## Ag8Hg4Ge3NbTe8S8 in C2
r2SCAN+rVV10 results
enthalpy of formation: -0.2 eV/atom

## K2SnSe2 (potassium tin selenide) in P21/c
HSE06 results
calculated bandgap energy: 1.7 eV

## (1 0 0) defect chalcopyrite mercury selenogallate surface
r2SCAN+rVV10 results
remark: about 0.3 eV less on a face of like energy
electron affinity χ from a semilocal functional: 5.15 eV
semi-local DFT ionization potential (IP): 6.45 eV

## Y-Sc-Rh compound Y2Sc3Rh2 in C2/m, (1 0 0) facet
PBEsol results
electron work function: 3.2 eV

## Ga2Se5 in C2/m
r2SCAN+D4 results
atomic volume: 25 Å³/atom

## GeNbSe in P4/nmm
r²SCAN results
shear modulus μ: 32 GPa
E: 79 GPa

## Ru-Rh-Pt compound RuRh16Pt7 in Cm
r²SCAN results
atomic volume: 14 Å³/atom

## ordered Mg0.4Cd0.6Se in I-4m2
HSE06 results
calculated bandgap energy: 2.2 eV

## Cu6TaO8 in I422, neutral O vacancy, O-rich
r²SCAN results
formation energy: 1.5 eV

## BiIn28Ga3O48 (bismuth indium gallium oxide) in P-1
r²SCAN results
D_calc: 7.09 g/cm3
energy relative to competing phases: 24 meV atom⁻¹
crystal binding energy relative to isolated atoms: 4.51 eV/atom

## Tb-Ni-Cu compound TbNi3Cu2 in P6/mmm, (10-10) facet
the study of adsorption in HSE06 (starting from r2SCAN's structures) results
HSE06 adsorption energy of O: -1.97 eV
HSE06 adsorption energy of N: -0.88 eV
HSE06 adsorption energy of N relative to that of O: 1.092 eV

## Ti5GaSb2 (titanium gallium antimonide) in I4/mcm, (1 1 0) facet
r²SCAN results
electron work function: 4.1 eV

## tetradymite (Bi2Te2S)
r2SCAN, over all directions results
average electron effective mass: 0.12 m_e

## TiFeSb in F-43m, no spin
r²SCAN results
enthalpy of formation: -0.2 eV/atom

## ordered Mg0.75Cd0.25S in P-43m
HSE06 results
calculated min. direct gap: 3.83 eV
bandgap calculated with spin–orbit coupling (SOC): 3.80 eV

## BaCrO4 in Pnma, (210) surface
r²SCAN results
H2O adsorption energy at a metal or metalloid cation site: -0.67 eV
NH3 adsorption energy at a metal or metalloid cation site: -0.67 eV
cation-site adsorption energy of H2O relative to that of NH3: 0.01 eV